With AM05, we obtain for Nb4Mn2Ir4NiPtAl4 [I-42m] a theoretical band gap of 0.00 eV.

Calculations on Cu7Ru [Fm-3m] with DFT-PBEsol yield a formation energy of 0.15 eV per atom.

Calculations on NbSn4 [I-42m] with PET-OMat-S (machine-learned potential) yield a bulk modulus of 65 GPa.

Calculations on Al6Ge5 [R-3c] with vdW-DF-cx (remark: doubtful: it includes the strain energy of another functional's geometry) yield a formation energy of 0.03 eV per atom.

Calculations on MgZrPdHg [F-43m] with M06-SX yield a theoretical band gap of 0.00 eV.

Calculations on BaIn4GeSi2 [P4/mmm] with SevenNet-0 (machine-learned potential) yield a lowest optical phonon at the zone centre (negative if imaginary) of 28.67 cm⁻¹.

In experiments on unstrained ZrS2 (phase not stated), the band gap is 1.68 eV (single crystal, 298 K, indirect, E perpendicular to c, optical transmission). Calculations on ZrS2 (zirconium disulfide) [P63mc] ((0001) in-plane biaxial strain of +1%) with r2SCAN+D3(BJ) yield a theoretical band gap of 1.30 eV.

With DFT (r2SCAN), we obtain for BaZrPbO5 [C2/c] (+1% biaxial strain in the (100) plane, other dimensions held) a mean electron effective mass of 0.41 electron masses.

Calculations on TaPtSSe3 [P3m1] with DFT (LDA) yield a density of states within about 0.2 eV of the Fermi level of 0.408 states/eV per atom.

Calculations on CsMg2Zn2As3 [Pmmm] with SevenNet-l3i5 (machine-learned potential) yield a shear modulus (Hill average) of 13.57 GPa, a Young's modulus (Hill average) of 35.13 GPa, a Poisson's ratio (Hill average) of 0.295, a longitudinal speed of sound in a polycrystal of 3.292 km/s, a transverse speed of sound in a polycrystal of 1.776 km/s and an elastic Debye temperature of 199.4 K.

With HSE06+D3(BJ), we obtain for TeAs2 [P-3m1] (+1.5% uniaxial strain along [1-100]) a theoretical band gap of 0.00 eV.

Calculations on In4PbGe3Te4 [Pm] ((001) in-plane biaxial strain of +2.25%, no out-of-plane cell relaxation) with r2SCAN+D3(BJ) yield an energy relative to the unstrained cell of 8.184 meV/atom and a mean in-plane stress, positive in tension of 1.721 GPa.

With DFT-PBEsol, we obtain for TiWCSi [R3m] a density of states within about 0.2 eV of the Fermi level of 0.747 states/eV per atom and a mean Fermi velocity of 3.918 10⁵ m/s.

Calculations on CaNi2Sb2O4Se2 [I4/mmm] with r2SCAN+rVV10 yield a lattice constant a of 3.736 Å, a lattice constant c of 25.60 Å, a density of 5.792 g/cm³, a mean distance to the nearest neighbour of 2.195 Å, a shortest distance from O to its first shell of neighbours of 2.079 Å and a longest distance from O to its first shell of neighbours of 2.079 Å.

Calculations on Sr3Fe2O4Br2 [I4/mmm] (using the Sr3Fe2O4Cl2 cell parameters) with hybrid DFT (HSE06) (remark: doubtful: the run may have ended in a false, metastable or unconverged electronic or spin state) yield a density of states within about 0.4 eV of the Fermi level of 0.077 states/eV per atom and a spin polarisation near the Fermi level of -99.99 %.

With DFT (r2SCAN), we obtain for MgIn3 [Pm-3m] a lowest optical phonon at the zone centre (negative if imaginary) of 61.36 cm⁻¹.